First-principles data

formula; symmetry; case; functional; remark; result
wurtzite GaN; P63mc; interstitial O, charge +1, 1 unpaired electron, no free-carrier scattering, 1e20 defects/cm³, averaged over directions; HSE06 (partly with r2SCAN force constants) + T-matrix and Boltzmann transport; "the same calculation in r2SCAN missed its lab check on dopants that give free carriers; the defect's scattering is probably a little low; leaves out scattering by the defect's spin or reorientation; from a small supercell, whose images affect the defect strongly"; phonon thermal conductivity at 300 K including only the defect's force-constant perturbation and not its mass 150 W m-1 K-1
amorphous SiOₓ with x = 1.75 (modelled as Si40O70); -; reaction Si-Si + H2O → Si-OH + H-Si of one molecule with one Si-Si bond, mean over 3 typical bonds; r2SCAN on r2SCAN+rVV10 geometries; "the same calculation in r2SCAN+rVV10 missed its lab check on reaction energies; the glass is a bond-switching model; many such bonds gave no path"; product-state energy with the free molecule plus empty glass as the zero of energy (negative = more stable) -0.17 eV
amorphous HfO2 with 6.7 OH/nm²; -; "reaction O-H* + Ru(tmm)(CO)3 → O-Ru(CO)3(tmm·H)* (Ru(tmm)(CO)3 = tricarbonyl(trimethylenemethane)ruthenium) at a full inhibitor layer of acetylacetone (enol) (bound by Hacac + OH* → C5H7O2* + H2O; 3.3 per nm²), less one molecule per cell,, 1.19 nm² of surface per supercell"; r2SCAN+rVV10; "an unconfirmed saddle; one patch of a glass that a learned potential made"; "atoms-in-molecules (AIM) charge of the reacting O atom at the transition state -1.32 e; atoms-in-molecules (AIM) charge of the reacting H atom at the transition state 0.58 e; atoms-in-molecules (AIM) charge of the reacting Ru atom at the transition state 0.94 e; atoms-in-molecules (AIM) charge of the reacting C atom at the transition state -0.12 e"
process Hf(NH2)I(a) → Hf(HI)(NH)(a) at the Hf/N-terminated HfN(100) surface; -; -; optB88-vdW//rev-vdW-DF2; "this method puts whole depositions too far uphill; the program warned about an electronic state"; energy change of the surface reaction, each species adsorbed on its own 2.35 eV
AgCl (100); -; reaction Ag* + Cl* + SMe2(g) → Ag vacancy + AgCl(SMe2)(g) at a top Ag atom (originally bonded to 4 Cl), periodic surface cell, 1.81 nm² in area; HSE06-D3(BJ)//r2SCAN+rVV10; "not checked against measurements; the whole slab distorted, so it may not be the real surface"; overall energy of reaction per atom etched 1.50 eV
amorphous In-Ga-Zn-O (In:Ga:Zn = 5:1:6); -; "O atom (neighbours Zn at 1.98 Å (which has 4 O), In at 2.07 Å (4 O), Zn at 2.09 Å (4 O), Zn at 2.13 Å (4 O); 2.54 Å from the defect) at an O vacancy (charge +2; the missing O was bonded to 2 In and 2 Zn; nearest metals In at 2.5 Å, Zn at 2.6 Å, Zn at 2.6 Å, Zn at 2.6 Å and In at 2.7 Å)"; r²SCAN; "not checked against measurements; a learned potential made the glass; without the cell's charged background, about 0.2 eV higher per unit of positive charge; with the core hole its sign may differ"; "initial-state O 1s core-level binding energy shift relative to the O average in the defect-free film 0.79 eV; initial-state ΔBE(O 1s) vs. the same atom without the defect 0.66 eV"
Si-terminated fluorite CoSi2(111) under a thin melt-quenched Al2O3 layer; -; overlayer of 51 atoms/nm², averaged over 2 samples, substrate cut with its top layer 0.77 Å above the next (Co) layer, surface cell area 147 Å²; r²SCAN; "not checked against measurements; a learned potential made the layer"; "fraction of reflected electrons with conserved in-plane wavevector 0.33; probability of electron reflection into another band 0.57"
bare Co(0001); -; reaction HfCp(NMe2)3 → Hf(NMe2)3* + C5H5* (HfCp(NMe2)3 = (cyclopentadienyl)tris(dimethylamido)hafnium), 0.84 nm² cell; optB88-vdW//r2SCAN+rVV10; not checked against measurements; adsorbed-product state energy with respect to the isolated reactants (with annealing of the surface) -2.56 eV
Lu-doped layered hexagonal AlN (16.7% of cation sites, layers held flat); -; +2% biaxial strain relative to the wurtzite phase's (0001) plane, one Al40Lu8N48 SQS cell; r2SCAN+rVV10; -; "effective number of nearest neighbors of Al 3.8; mean bond distance of Al to its bonded neighbours 1.887 Å; effective number of nearest neighbors of Lu 4.7; mean bond distance of Lu to its bonded neighbours 2.136 Å; effective number of nearest neighbors of N 3.7; mean bond distance of N to its bonded neighbours 1.910 Å"
monoclinic HfO2(001) on amorphous SiO2; -; "O atom (bonded to 1 Si at 1.63 Å and 1 Hf at 1.99 Å with an angle of 103°; 2.2 Å from the defect's centre; 0.5 Å into the amorphous SiO2 from the interface) at interstitial H (charge -1; 1.3 Å into the amorphous SiO2 from the interface) in a stack"; PBEsol ΔSCF on HSE06 geometries; "atoms' shifts narrowly missed their lab check; one small model of the interface"; contribution of final-state screening to the oxygen 1s XPS shift compared with the same atom without the defect -0.33 eV
aqueous cleavage of the Si-O bond of Si(CH3)-O at a corner of the cage Si4O6, whose other corners bear H (a cluster model of a low-k organosilicate) by acid hydrolysis with H3O⁺; -; 3 extra explicit H2O, [etchant] = 1 M, direct route, no adduct; ωB97M-V/C-PCM//B3LYP-D4; "this method missed its lab check; the change with temperature is unreliable; probably too high, as the hydronium must stay beside the bond"; "log10(k_Eyring/s⁻¹) per bond at 80 °C with 1 mol/L etchant -0.4; log10(k_Eyring/s⁻¹) per bond at 160 °C with 1 mol/L etchant 0.5"
cubic NTi; Fm-3m; uniaxial tension along [111] superimposed on a constant hydrostatic pressure of 4 GPa, other stress components relaxed, stress and strain relative to the hydrostatic state; r²SCAN; past the first instability in r2SCAN; σ_true at 47.5% tensile strain 114.8 GPa